DFT results

Within GGA-PBEsol, YSc2N3 (I4/mmm) (+2.4% biaxial strain in the (001) plane, other dimensions held) is found to have an E(ε) − E(0) of 18.83 meV/atom and a mean in-plane stress (negative in compression) of 9.758 GPa. Nb3MoSe8 (Pmm2) (+1.5% biaxial strain in the (010) plane) was studied in rev-vdW-DF2 (remark: doubtful), where its E(ε) − E(0) equals 4.374 meV/atom. Ta2NbSi6 (C222) (+2% biaxial strain in the (001) plane) was studied in SevenNet-l3i5 (machine-learned potential), where its E(ε) − E(0) equals 10.13 meV/atom and its mean in-plane stress (negative in compression) equals 5.242 GPa. ordered Sc0.5Al0.5N (P3m1, no. 156) (+1.5% uniaxial deformation along [0001]) was studied in r²SCAN, where its E(ε) − E(0) equals 1.130 meV/atom and its applied uniaxial stress (σ > 0 for tension) equals 2.038 GPa. Within PET-MAD-S 1.6+D3(BJ) (machine-learned potential), ordered GaAs0.875P0.125 (P3m1, no. 156) (-2.4% biaxial strain parallel to (0001)) is found to have an E(ε) − E(0) of 13.60 meV/atom and a mean in-plane stress (negative in compression) of -4.332 GPa. PtNi3SiGe3 (Pm) (-3.6% biaxial strain in the (001) plane) was studied in PET-OMat-S (machine-learned potential), where its E(ε) − E(0) equals 24.08 meV/atom and its mean in-plane stress (negative in compression) equals -7.561 GPa. N6Nb3Ta2Zr (Cm, no. 8) (+1.5% uniaxial deformation along [001]) was studied in PET-MAD-S 1.6 (machine-learned potential), where its E(ε) − E(0) equals 3.156 meV/atom and its applied uniaxial stress (σ > 0 for tension) equals 6.160 GPa. BiNaO6Zr2 (R3, no. 146) (-1% biaxial strain parallel to (10-10)) was studied in MACE-MPA-0+D3(BJ) (machine-learned potential), where its E(ε) − E(0) equals 1.732 meV/atom and its mean in-plane stress (negative in compression) equals -2.005 GPa. Within PET-MAD-S 1.6 (machine-learned potential), Sc2InAl2N5 (R-3m) (-1.2% biaxial strain in the (11-20) plane) is found to have an E(ε) − E(0) of 4.675 meV/atom and a mean in-plane stress (negative in compression) of -6.215 GPa. A sheet of WMoSe4 (+1.6% uniaxial strain along a shortest lattice vector) was studied in GGA-PBEsol, where its E(ε) − E(0) equals 2.692 meV/atom and its uniaxial stress as force per unit width (positive for tension) equals 1.775 N/m. Within PET-OMat-S (machine-learned potential), Mn2S4Sn (Cmmm, no. 65) (-1.2% biaxial strain parallel to (001)) is found to have an E(ε) − E(0) of 1.732 meV/atom and a mean in-plane stress (negative in compression) of -1.163 GPa. Within spline MEAM (force field), beta-Ta (P42/mnm) (-1% uniaxial strain along [001]) is found to have an E(ε) − E(0) of 1.164 meV/atom and an applied uniaxial stress (σ > 0 for tension) of -2.021 GPa. Within MACE-MPA-0 (machine-learned potential), PtNiCu2Al4 (Pmmm) (-2% biaxial strain in the (001) plane) (remark: doubtful: it relaxed to a cell whose proportions differ from the given one's by over 8%) is found to have an E(ε) − E(0) of 3.628 meV/atom and a mean in-plane stress (negative in compression) of -1.965 GPa. Within PET-MAD-S 1.6+D3(BJ) (machine-learned potential), ordered BiSbSe1.5Te1.5 (Pm, no. 6) (-0.5% biaxial strain parallel to (001)) is found to have an E(ε) − E(0) of 0.286 meV/atom and a mean in-plane stress (negative in compression) of -0.300 GPa. Within PET-OMAD-S (machine-learned potential), TaNbP2 (Imm2) (+3% biaxial strain in the (001) plane, other dimensions held) is found to have an E(ε) − E(0) of 38.29 meV/atom and a mean in-plane stress (negative in compression) of 12.44 GPa. Al4Ni3 (C2/m, no. 12) (+2% strain along [010], no Poisson relaxation) was studied in MEAM (force field) (remark: doubtful: it relaxed to a cell whose proportions differ from the given one's by over 8%), where its E(ε) − E(0) equals 2.828 meV/atom and its applied uniaxial stress (σ > 0 for tension) equals 3.206 GPa.